Computed values

ωB97X-D3(BJ) run on gaseous MnO2F⁺, quartet, rearranged, cation of: fluorodioxomanganese finished: ZPE = 0.168 eV
ωB97X-D3(BJ) run on gaseous HCOOMe⁻, doublet, in loosely held pieces, anion of: methyl formate (remark: the ion is at best metastable) finished: ZPE = 1.408 eV, smallest harmonic wavenumber = 34 cm⁻¹, highest harmonic frequency ω_max = 3268 cm⁻¹
ωB97X-D3(BJ) run on gaseous MnBr3⁻, sextet, anion of: manganese tribromide finished: ZPE = 0.059 eV
ωB97X-D3(BJ) run on gaseous Ga(tBu), name: (tert-butyl)gallium finished: ZPE = 3.258 eV
ωB97X-D3(BJ) run on gaseous BH3(thf)⁻, doublet, in loosely held pieces, anion of: trihydrido(tetrahydrofuran)boron (remark: the ion is at best metastable) finished: ZPE = 3.889 eV
ωB97X-D3(BJ) run on gaseous AsH2⁻, singlet, anion of: arsenic dihydride finished: ZPE = 0.325 eV
ωB97X-D3(BJ) run on gaseous Zn(CF3), name: (trifluoromethyl)zinc finished: ZPE = 0.344 eV, smallest harmonic wavenumber = 164 cm⁻¹, highest harmonic frequency ω_max = 1094 cm⁻¹
ωB97X-D3(BJ) run on gaseous CrBr, name: chromium monobromide finished: ZPE = 0.018 eV, vibrational frequency (harmonic) = 296 cm⁻¹